Simulation summary

Crystal & Symmetry & experiment & Theory & Remark & Result \\
\hline
GdPtSi & I41md & - & r2SCAN & - & magnetic moment per atom 0.0 μB per atom \\
trigonal BiSCl & P3m1 & - & r2SCAN+D4 & - & magnetic moment per atom 0.0 μB per atom \\
tetragonal CsCoCl4 & I4_1/a & - & r2SCAN+U & - & highest magnetic moment on any atom 2.87 μ_B; spontaneous magnetization 0.00 T; lowest energy among non-FM spin configurations, referenced to FM -3 meV per magnetic atom \\
PbAl2O4 & Ama2 & PbAl2O4 (P21): density 5640 kg/m³ & r2SCAN & - & ρ_calc 5.42 g/cm3; energy above the lowest-energy combination of other phases 5 meV atom⁻¹; cohesive energy per atom 5.77 eV atom⁻¹ \\
SrRh2 & P63/mmc & - & r2SCAN & - & magnetic moment per atom 0.0 μB per atom \\
tetragonal Rb2NbSCl5 & P4mm & - & r2SCANh & - & magnetic moment per atom 0.0 μB per atom \\
monoclinic NaAuSO4 & C2/c & - & r2SCAN & - & mean atomic volume 15 A^3/atom \\
hexagonal TaPdAl & P-62c & - & r2SCAN & - & heat of formation -0.4 eV atom⁻¹ \\
triclinic FeO & P-1 & FeO (Fm-3m): formation enthalpy -272 kJ/mol & r2SCAN+U & - & heat of formation -1.3 eV atom⁻¹ \\
tetragonal Fe2Sc2F13 & P-4 & - & r2SCAN & - & magnetic moment per atom 0.0 μB per atom \\
rhombohedral BaZn(SeO3)2 & R-3 & - & PBE & - & ρ_calc 4.85 g/cm3; energy above the lowest-energy combination of other phases 51 meV atom⁻¹; cohesive energy per atom 4.14 eV atom⁻¹ \\
FeTiF7 & I4122 & - & r2SCAN+U & - & mean atomic volume 15 A^3/atom \\
tetragonal KMn2(CN2)N & P4/mmm & - & r2SCAN & - & highest magnetic moment on any atom 3.76 μ_B; spontaneous magnetization 0.00 T; lowest energy among non-FM spin configurations, referenced to FM -283 meV per magnetic atom \\
orthorhombic CsK3O(NO2)2 & Immm & - & r2SCAN & the magnetic order is undecided & highest magnetic moment on any atom 0.08 μ_B; spontaneous magnetization 0.01 T; spin polarization ratio at the Fermi energy (absolute value) 21 %; lowest energy among non-FM spin configurations, referenced to FM 2 meV per magnetic atom \\
beta-ZrNBr & - & - & derived from G0W0 with the Bethe-Salpeter equation (from r2SCAN) & - & calculated optical bandgap mismatch relative to a target of 4.4 eV 2.18 eV \\
NaBiTi2O6 & R3 & - & PBE & - & mean atomic volume 12 A^3/atom \\
monoclinic Cs3SbS2F4 & Cm & - & r2SCAN+rVV10 & - & magnetic moment per atom 0.0 μB per atom \\
orthorhombic Be2PN3 & C222_1 & - & r2SCAN & - & ρ_calc 3.25 g/cm3; energy above the lowest-energy combination of other phases 9 meV atom⁻¹; cohesive energy per atom 5.39 eV atom⁻¹ \\
AgInSnSe4 & I-4 & - & r2SCAN+rVV10 & - & mean atomic volume 28 A^3/atom \\
hollandite TiO2 & I4/m & TiO2 (anatase, I41/amd): smallest direct gap 3.5 eV & PBE & - & calculated smallest direct gap 2.69 eV \\
rhombohedral UNCl & R-3m & - & r2SCAN+rVV10 & - & elastic shear modulus 24.6 GPa; Young's modulus 63.5 GPa \\
trigonal Tl2MnPt3S6 & P-3m1 & - & r2SCAN & - & highest magnetic moment on any atom 3.19 μ_B; spontaneous magnetization 0.00 T; lowest energy among non-FM spin configurations, referenced to FM -4 meV per magnetic atom \\
orthorhombic MnPtO4 & Fdd2 & - & a study of an altermagnet's splitting in HSE06 (with r2SCAN's k-mesh correction) & from a coarse k-mesh & average altermagnetic spin splitting (HSE06) 0.061 eV \\
Y3In & Pm-3m & - & r2SCAN & - & bulk elastic modulus 49 GPa \\